Within r2SCAN+rVV10, HfZr3Bi2Sb2 (No. 156) is found to have a N(EF) with SOC of 0.35 per eV per atom.
W5Mo7 (No. 12) was studied in DFT-r2SCAN, where its N(EF) with SOC equals 0.43 per eV per atom.
Sr2BiZrO6 (No. 14) was studied in DFT-r2SCAN, where its N(EF) with SOC equals 0.28 per eV per atom.
SrMg2Ir2 (No. 139) was studied in DFT-r2SCAN, where its N(EF) with SOC equals 0.25 per eV per atom.
Within DFT-r2SCAN, AuCr4S8 (No. 216) is found to have a N(EF) with SOC of 0.45 per eV per atom.
Within DFT-r2SCAN, PtAl3 (P21/m) is found to have a N(EF) with SOC of 0.24 per eV per atom and an E_coh (SOC) of 4.65 eV per atom.
AuGeSi (No. 38) was studied in DFT-r2SCAN, where its N(EF) with SOC equals 0.16 per eV per atom.
Within DFT-r2SCAN, TbIr3B2 (No. 191) is found to have a N(EF) with SOC of 0.31 per eV per atom.